Ag6MgO4 (P63mc, No. 186) by MACE-MPA-0 (machine-learned potential) -> lowest optical phonon at the zone centre (negative if imaginary) -59.70 cm⁻¹
MgZnO2 (P3m1, No. 156), +1% biaxial strain in the (11-20) plane by rigid-ion Morse (force field) -> lowest optical phonon at the zone centre (negative if imaginary) 130.1 cm⁻¹
cesium tin(IV) iodide (Fm-3m, No. 225) by PBE+D3 -> lowest optical phonon at the zone centre (negative if imaginary) 19.56 cm⁻¹
Pb2InVO6 (P4/mmm, No. 123) by PET-MAD-S 1.6 (machine-learned potential) -> lowest optical phonon at the zone centre (negative if imaginary) -468.1 cm⁻¹
InGaPAs (P3m1, No. 156), -0.5% biaxial strain in the (11-20) plane by PET-OMat-S+D3(BJ) (machine-learned potential) -> lowest optical phonon at the zone centre (negative if imaginary) 44.62 cm⁻¹
SnMoS4 (P-6m2, No. 187), +0.75% biaxial strain in the (0001) plane by PBE+D3(BJ) -> lowest optical phonon at the zone centre (negative if imaginary) 35.38 cm⁻¹
W2SSe3 (P3m1), -0.5% uniaxial strain along [1-100] by PBE+D3(BJ) -> lowest optical phonon at the zone centre (negative if imaginary) 27.67 cm⁻¹, mean electronic relative permittivity 12.79, long-wavelength refractive index (mean over directions) 3.577
Sr2IrVO6 (I4/m, No. 87) by PET-OMat-S (machine-learned potential) -> lowest optical phonon at the zone centre (negative if imaginary) 34.25 cm⁻¹